Simulation summary

| compound | symmetry | case | theory | calculated Kane parameter E$_p$ for the transition across the lowest direct bandgap [eV] |
|---|---|---|---|---|
| BaHfSe$_3$ | Pnma, No. 62 | gap: G0W0, wavelength: 589, thickness: 500 | r2SCAN+rVV10 | 0.00 |
| ottemannite ditin trisulfide | - | gap: HSE06, wavelength: 589, thickness: 500 | r2SCAN+rVV10 | 0.13 |